Simulation summary

A substitutional tellurium impurity at the chlorine site (Te_{Cl}) (next to 4 Br, 2 Cl, 4 Cs and 4 Rb) in BrCl3Cs2Rb2 (space group Pmm2) (16.7% Te doping, +0.8% biaxial strain in the (100) plane ({110} in the parent tetragonal cell)) was studied in PBE+D3 (remark: doubtful), where its calculated width of the largest electronic gap close to E_F equals 2.979 eV and its calculated electronic gap between occupied and empty levels equals 0.000 eV.